AsBi4GaGe4O18 (space group P1)
functional: r2SCANh
energy of formation: -1.60 eV/atom

Mg6O9V2 (space group P-31m)
functional: HSE06
energy of formation: -2.76 eV/atom

Bi2Ca6S9 (space group Cmcm)
functional: r2SCAN+rVV10
energy of formation: -1.86 eV/atom

SrZn2As2 (space group P-3m1)
functional: r2SCAN
energy of formation: -0.82 eV/atom

Cs7O2Te (space group I4/mmm)
functional: r2SCAN+rVV10
energy of formation: -1.08 eV/atom

Li13Nb16O32 (space group P-3m1)
functional: r2SCAN
energy of formation: -2.59 eV/atom

CoOs3Si4 (space group R3)
functional: r2SCAN
energy of formation: -0.36 eV/atom

Mg2SnO4 (space group P4122)
functional: HSE06
energy of formation: -2.34 eV/atom

Ni5PtZn2 (space group I4/mmm)
functional: BEEF-vdW
energy of formation: -0.16 eV/atom

Cu2CdSiS4 (space group I-42m)
functional: r2SCAN
energy of formation: -0.64 eV/atom

HfPd2Sc (space group Fm-3m)
functional: r2SCAN
energy of formation: -0.74 eV/atom

FMoO35Pb12Ti11 (space group P4mm)
functional: r2SCAN
energy of formation: -2.48 eV/atom

HoO4Pa (space group P42/mmc)
functional: r2SCAN
energy of formation: -4.05 eV/atom

Bi3K2Pt3 (space group P63/mcm)
functional: PBEsol
energy of formation: 0.04 eV/atom

BaLa5Sb6 (space group C2/m)
functional: r2SCAN
energy of formation: -1.43 eV/atom

In4Ni3 (space group C2/m)
functional: r2SCAN
energy of formation: -0.13 eV/atom

Cd7GaPTe31Zn24 (space group R3m)
functional: HSEsol
energy of formation: -0.55 eV/atom

Ga2GeNi3 (space group P-3m1)
functional: r2SCAN
energy of formation: -0.24 eV/atom

LuNi8Pd10ScTi4 (space group P4/mmm)
functional: r2SCAN
energy of formation: -0.61 eV/atom

Na5Al32Ge4 (space group P4mm)
functional: r2SCAN+rVV10
energy of formation: -0.05 eV/atom

F48PtW7 (space group Pm)
functional: r2SCAN+rVV10
energy of formation: -2.71 eV/atom

Hf2Lu3N5 (space group I4/mmm)
functional: r2SCAN
energy of formation: -2.02 eV/atom

Mg2WPt9 (space group P4/mmm)
functional: r2SCAN
energy of formation: -0.53 eV/atom

HfLiPd2 (space group I4/mmm)
functional: r2SCAN
energy of formation: -0.60 eV/atom

CrNb15O48Sr8 (space group P1)
functional: r2SCAN
energy of formation: -3.07 eV/atom

AlI (space group Cmcm), no spin
functional: r2SCAN+U+rVV10
energy of formation: 0.00 eV/atom

Ag14Te (space group P4/nmm)
functional: r2SCAN+rVV10
energy of formation: -0.01 eV/atom

C4MgOSi4 (space group P3m1)
functional: PBEsol
energy of formation: -0.74 eV/atom

HgS4Ti2 (space group P2/m)
functional: r2SCAN
energy of formation: -1.27 eV/atom

Nb4Se8Si (space group P63mc)
functional: r2SCAN+rVV10
energy of formation: -0.88 eV/atom

Be4Nb4N7 (space group P63/m)
functional: r2SCAN
energy of formation: -1.17 eV/atom

cobalt(II) aluminate (space group Pnma)
functional: r2SCAN+U+rVV10
energy of formation: -2.69 eV/atom
experiment: CoAl2O4 (cubic, Fd-3m): formation enthalpy = -1946.8 kJ/mol (298 K)